According to TASK, near-interfacial V_O defect with one S atom added, a-HfO2 on a-In2O3 (within non-crystalline HfO2, 1.0 Å from interface no. 1) (remark: one site in one model; includes a wider rearrangement of the stack; its depth differs with its charge; the same calculation in HSE06 missed its lab check) has a defect level (+6/+2) above EV of a-In2O3 of 0.55 eV. At the PBEsol ΔSCF on r²SCAN+rVV10 geometries level, an Al atom (in C2H6Al; bonded to 2 C, and to 5 Cu of the surface) of the adsorbed product of the step AlMe3 → AlMe2* + Me* on bare (110)-oriented copper surface (0.93 nm⁻² coverage) (remark: not checked against measurements; the product may have lower forms) shows a core-level Al 2p3/2 binding-energy shift (relative to Al bonded to 3 C in gaseous AlMe3, after adding the adsorbate-free surface's work function) of -2.12 eV. According to r²SCAN, an O atom (bonded to 3 In and 1 Zn; 3.09 Å from the defect) at an O vacancy (charge +2; the missing O was bonded to 3 In; nearest metals In at 1.9 Å, In at 2.0 Å, In at 2.2 Å, In at 3.7 Å and In at 3.9 Å) in amorphous indium-zinc oxide (5:1 In:Zn) (remark: not checked against measurements; a learned potential made the glass; without the cell's charged background, about 0.2 eV higher per unit of positive charge; with the core hole its sign may differ) has an initial-state oxygen 1s core-electron binding energy minus its mean value in the film without defects of -0.03 eV and an O 1s binding energy shift without final-state effects, relative to the same atom in the absence of the defect of -0.19 eV. At the r²SCAN + one-dimensional multiphonon theory with HSE06 coupling level, an O-site vacancy next to substitutional Sc on the Hf site in HfZrO4 in Pc (on the O sublattice with 2 Hf and 1 Zr neighbours, average bond length 2.11 Å, total magnetization 1 μB for q = +2 and 0 μB for q = +1) (remark: one charge would lose its carrier to a band; the host also self-traps holes; from an extrapolated curve; such values missed their lab check badly, and real capture can be far faster) shows a σp(T = 300 K) for direct multiphonon capture of a hole at a defect of charge +1 of 2.8e-22 cm². At the r²SCAN+rVV10//rev-vdW-DF2 level, the reaction CH3CH2I* → C2H5* + I* on Ir(111) precovered with 4.8 I per nm² (1.03 nm² cell) (remark: not checked against measurements) shows a ΔrE for separately adsorbed species of -0.75 eV. At the PBEsol on HSE06 geometries level, N on O's site next to interstitial Li in monoclinic HfO2 in P21/c (charge -1, spin 1/2, on the O site with 4 Hf at a mean 2.20 Å, about C1 symmetry, nucleus: Hf with 7 O at 2.05 to 2.24 Å, 3.41 Å from the atom with the most spin) (remark: this charge is never the stable one) shows an integrated spin magnetization in the atom's Voronoi volume of 0.030 electrons. According to r²SCAN+rVV10, zinc blende Al0.75Sc0.25N co-doped with 8.33% Zn and 8.33% Ti on the cation sites (zero external stress, random alloy modelled by one Al28Sc12Ti4Zn4N48 SQS) has an effective coordination of Al atoms of 4.0, a mean interatomic distance from Al to its bonded neighbors of 1.907 Å, an effective coordination of Sc atoms of 3.9, a mean interatomic distance from Sc to its bonded neighbors of 2.065 Å, an effective coordination of Zn atoms of 3.9 and a mean interatomic distance from Zn to its bonded neighbors of 2.035 Å. According to r²SCAN+rVV10, the band of the torsion of CH3 bonded to three Ru (one mode per cell) at the reacting site after the step NMe2* → NMe* + CH3* (earlier: NMe2 is adsorbed alone) on Ru(0001) with no preadsorbed species (computational cell 1.0 nm² in area) (remark: not checked against measurements; the product may have lower forms) has an infrared intensity per cell for polarization perpendicular to the surface of 0.0 km/mol. According to harmonic transition-state theory on r²SCAN+rVV10//rev-vdW-DF2, decomposition of Si3H8* to SiH3SiH2* + SiH3* on t-WSi2(112) with Si termination and a precoverage of 6.4 Br/nm² (slab area 1.24 × 10⁻¹⁴ cm² per cell) (remark: the same calculation in rev-vdW-DF2 missed its lab check on clean surfaces' barriers; the surface itself rearranges; the layer has a lower arrangement that the search missed; the layer rearranges into a higher form than its reference, and a lower one may exist; DFT didn't follow the whole path) has a decadic logarithm of the forward rate coefficient in s⁻¹ at 200 °C of -7.4, a decadic logarithm of the forward rate coefficient in s⁻¹ at 300 °C of -4.3 and a decadic logarithm of the forward rate coefficient in s⁻¹ at 400 °C of -2.1. According to r²SCAN+rVV10, initially bare hexagonal La2O3(0001), after adsorbing 1.7 HF per nm² (1.20 nm² cell) (remark: a rebuilt layer, which a real surface needn't reach) has a mean QTAIM (Bader) atomic charge of added H bonded to 1 O of 0.55 e and a mean H-O bond distance for added H coordinated to 1 O of 0.962 Å. At the r²SCAN+rVV10//rev-vdW-DF2 level, SiHCl3* → SiHCl2* + Cl* on I-precovered, Si-terminated TaSi2(10-12) (6.5 I/nm²) (slab area 1.53 × 10⁻¹⁴ cm² per cell) (remark: the same calculation in rev-vdW-DF2 missed its lab check on clean surfaces' barriers; the surface itself rearranges; the layer rearranges into a higher form than its reference, and a lower one may exist; an adsorbed state may be short-lived; the search may have missed a lower arrangement of the layer) shows a reverse Ea relative to isolated adsorbed products of 2.19 eV. According to ωB97M-V/SMD//B3LYP-D4 with no outer waters, aqueous [Al(C2H4NO2)3] (octahedral, singlet, ligand bound by 3 amine N and 3 carboxyl O; ligand, in any protonation state: glycinate) has a HOMO energy level (E_HOMO) of -10.236 eV, a lowest unoccupied MO energy (orbital may be spatially diffuse) of 0.649 eV, an implicit solvation energy of -236.2 kJ mol⁻¹ and a dipole moment of 13.52 D. According to r²SCAN with HSE06 band edges, substitutional Pt on the Ta site in Aurivillius-phase SrBi2Ta2O9 in Cmc2_1 (remark: a charge may not be stable; the carriers may be the host's own; a further charge may be stable) has an upper limit of the stable charge-state range of 5 e. According to HSE, amorphous indium gallium magnesium oxide (In:Ga:Mg = 1:1:1 in atomic ratio) with interstitial hydrogen (site-averaged value) (remark: a learned potential made the glass; not checked against measurements; leaves out levels buried in the valence band, so may be too shallow; some of its traps are shallow in r2SCAN, and may ionise in a larger cell) has a filled Kohn-Sham defect level relative to the conduction band minimum, charge -1, as a hydroxyl beside two trapped electrons of -1.33 eV. At the r²SCAN on HSE06 geometries level, As on N's site next to Fe on Ga's site in wurtzite GaN in P63mc (charge +2, spin 5/2, about Cs symmetry, nucleus: Ga with 4 N at 1.91 to 1.98 Å, 2.78 Å from the atom with the most spin) (remark: a state with opposed spins is lower; not HSE06's ground state; not a gapped ground state in this method) shows an integrated spin magnetization in the atom's Voronoi volume of 0.003 electrons. At the r²SCAN+rVV10 with HSE06 band edges level, substitutional vanadium on the As site in monoclinic As2Se3 (4e site, 3 × Se at avg. 2.42 Å, most favorable growth limit for this defect, Δμ(V) = -2.22 eV, Δμ(As) = 0 eV vs. the elements) (remark: not checked against measurements) shows a formation energy at the VBM for charge state +2 of 0.94 eV, a formation energy at the VBM for charge state +1 of 0.82 eV, a formation energy at the VBM for charge state 0 of 1.38 eV, a formation energy at the VBM for charge state -1 of 2.73 eV, a formation energy at the VBM for charge state -2 of 4.83 eV and a midgap formation energy of 1.38 eV. According to B2GP-PLYP-D3(BJ)//ωB97X-D3(BJ), the gas-phase dissociative electron attachment e⁻ + V(SiMe3)Cl3 → V(SiMe3)Cl2⁻ + Cl (remark: not checked against measurements; spin-contaminated) has a thermodynamic energy threshold E_thr at 0 K of 1.17 eV. At the r²SCAN on HSE06 geometries level, substitutional Al on the Zr site next to substitutional Al on the Zr site in m-ZrO2 (charge -1, spin 1/2, about C1 symmetry, nucleus: Al with 6 O at 1.88 to 2.01 Å, part of the defect, 1.92 Å from the atom with the most spin) (remark: this charge is never the stable one) shows a ²⁷Al CQ of 3.30 MHz and an integrated spin magnetization in the atom's Voronoi volume of -0.007 electrons. At the r²SCAN+rVV10 level, initially clean rutile GeO2(110) with 3.7 O atoms per nm² each replaced by 2 F atoms (periodic surface cell, 1.07 nm² in area) (remark: sensitive to the slab's thickness) shows a change in the vacuum level from the unmodified surface, with potentials aligned deep in the slab of 0.96 eV. According to harmonic transition-state theory on r²SCAN+rVV10//rev-vdW-DF2, bond cleavage in N2H4* to yield NH2NH* and H* on Mo(110) with an acetylacetonate adlayer of 2.3 ligands nm⁻² (1.75 nm² cell, acac: acetylacetonate) (remark: the same calculation in rev-vdW-DF2 missed its lab check on clean surfaces' barriers; the layer has a lower arrangement that the search missed) has a decadic logarithm of the forward rate coefficient in s⁻¹ at 200 °C of 4.3, a decadic logarithm of the forward rate coefficient in s⁻¹ at 300 °C of 5.9, a decadic logarithm of the forward rate coefficient in s⁻¹ at 400 °C of 7.0 and a log10 of the backward rate constant in site⁻¹ s⁻¹ at 300 °C and unit coverages of -5.1. According to HSE06 on r²SCAN geometries, a Zn atom (with a share of the trapped electrons; neighbours O at 2.03, 2.06 and 2.44 Å; nearest metal Ga at 2.43 Å; 1.74 Å from the defect) at an O vacancy (charge 0; the missing O was bonded to 2 Ga and 1 Zn; nearest metals Ga at 1.7 Å, Zn at 1.7 Å, Ga at 2.4 Å, Ga at 3.2 Å and Ga at 3.5 Å) in amorphous gallium-zinc oxide (2:1 Ga:Zn) (remark: such values missed their lab check; a learned potential made the glass; the sign means little, as η is near 1) has a QCC C_Q for Zn-67 of -21.3 MHz and a η (EFG) of 0.98. At the r²SCAN with semicore states level, an O atom (bonded to 1 In and 2 Ga at 1.82 to 2.11 Å) in amorphous indium-gallium oxide (1:1 In:Ga) (defect-free quenched configuration #6) (remark: such values missed their lab check; a learned potential made the glass) shows a ¹⁷O quadrupolar coupling constant C_Q of 4.59 MHz. At the HSE06 ΔSCF on r²SCAN geometries level, an In atom (with a share of the trapped electrons; neighbours O at 2.16, 2.18 and 2.21 Å; nearest metal Zn at 3.06 Å; 2.33 Å from the defect) at an O vacancy holding two H (charge 0; as one H on metal and a hydroxyl; the missing O was bonded to 2 In and 1 Ga; nearest metals Ga at 1.9 Å, In at 2.3 Å, In at 2.5 Å, Zn at 3.2 Å and Zn at 3.8 Å) in amorphous In-Ga-Zn oxide (In:Ga:Zn = 5:1:6) (remark: not checked against measurements; a learned potential made the glass; it may ionize in a larger cell) shows an indium 3d core-level binding energy minus its mean value in the film without defects of -1.14 eV. According to ωB97M-V without VV10//ωB97X-D3(BJ), gaseous SbMe2(NiPr2) (name: (diisopropylamido)dimethylantimony) has a dipole moment of 0.54 D. At the r²SCAN level, w-Al0.75Sc0.25N with 6.25% Zr and 2.08% compensating vacancies on the cation sublattice (biaxially strained (-2%) (0001) film, single Al32Sc12Zr3N48 SQS, coherent polarization reversal through the layered hexagonal phase) (remark: not checked against measurements) shows a ΔEsw (switching barrier) of 329.6 meV per formula unit, an E_reversed − E_initial (dopants fixed in place) of 9.2 meV per formula unit and a c-axis spontaneous polarization, half the polarization change on switching of 115.3 μC/cm². According to G0W0@ωB97X-D3(BJ)//ωB97X-D3(BJ), gaseous Co(SiCl3) (name: (trichlorosilyl)cobalt) (remark: not checked against measurements) has a binding energy of occupied level 7 counted down from the HOMO, degenerate levels counted once of 11.0 eV, a binding energy of occupied level 8 counted down from the HOMO, degenerate levels counted once of 11.1 eV, a binding energy of occupied level 9 counted down from the HOMO, degenerate levels counted once of 11.3 eV, a binding energy of occupied level 10 counted down from the HOMO, degenerate levels counted once of 11.3 eV, a binding energy of occupied level 11 counted down from the HOMO, degenerate levels counted once of 12.0 eV and a binding energy of occupied level 12 counted down from the HOMO, degenerate levels counted once of 12.0 eV. At the r²SCAN+rVV10 level, a F monomer on Pt(100) shows a shortest distance to an Pt atom at the transition state of the lowest-barrier hop of 1.97 Å, a hTS of the easiest hop (zero at the clean surface's outermost atom) of 1.82 Å, a net Bader charge at the saddle point of the lowest-energy hopping path of -0.59 e and an absolute value of the Hirshfeld-projected spin moment on the adatom, easiest-hop TS of 0.00 μ_B. According to r²SCAN, substitutional Ta on the Al site in alpha-Al2O3 (spin state with total moment 1 μB for defect charge -3 and 0 μB for defect charge -4, metastable form of the defect at charge -4) (remark: one charge is never the lowest (negative U); one charge would lose its carrier to a band) has a ΔQ (-3/-4) of 2.20 amu^½ Å and a maximum ionic displacement between the -3 and -4 charge states of 0.26 Å. According to TASK on r²SCAN geometries, the P-4m2 phase of InAlP2 in which cadmium substitutes for 12.5% of the indium atoms (1.4×10²¹ dopants per cm³) (non-SOC calculation, ordered alloy host at its undoped r2SCAN lattice constants, periodic neutral impurity array) (remark: not checked against measurements) has a folding-corrected band slope dE/dk at the Fermi surface relative to the undoped band's of 0.93, a Bloch character of the unfolded band at the Fermi energy of 75 %, a Cd-projected weight of the band at EF of 7.4 % and a projection of the pristine host band onto the atom the dopant replaces, at the Fermi surface of 2.1 %. At the r²SCAN + T-matrix and Boltzmann transport level, a substitutional Te impurity in Si (neutral charge state) (remark: this method missed its lab check; rough, as it's largely extrapolated to long waves; rough, as its electronic state depends on the k-points; sensitive to a small gap between the defect's levels) shows a lattice part of the thermal conductivity at 300 K with 1 × 10²¹ defects per cm³ of 18.0 W m⁻¹ K⁻¹. At the r²SCAN+rVV10 level, the reaction La* + 3 Cl* + Hdmae(g) → La vacancy + LaCl2(dmae)(g) + HCl(g) (dmae = 2-dimethylaminoethoxide) at a top La atom (originally bonded to 8 Cl) on (10-10) surface of LaCl3 (periodic surface cell, 1.96 nm² in area) (remark: this method missed its lab check on which materials etch) shows an overall ΔE per removed atom of 4.57 eV. According to DFT-LDA, polar o-Hf0.25Zr0.75O2 with 6.25% of the cations replaced by Si (zero stress, single Zr23Hf7Si2O64 SQS cell, homogeneous polarization switching with polar and spacer layers interchanged) (remark: not checked against measurements; a more distorted form of the stress-free polar phase is lower) has a ΔEsw (switching barrier) of 17.7 meV per formula unit, an E_reversed − E_initial (dopants fixed in place) of 1.1 meV per formula unit and a c-axis spontaneous polarization, half the polarization change on switching of 43.7 μC/cm².